DFT results

formula; space group; theory; volume [Å³/atom]
CsCu2ICl2; #11; r2SCAN+rVV10; 27.5